* magnesium tin nitride (MgSn5N4) [P-3m1]: r²SCAN+rVV10 mass per unit volume 6.94 g/cm3, E_hull (compound itself excluded from the hull) 74 meV atom⁻¹, cohesive energy per atom 3.99 eV/atom, N(EF) 0.15 per eV per atom
* FeAsTe [P21/c]: GGA-PBEsol mean atomic volume 17 A^3/atom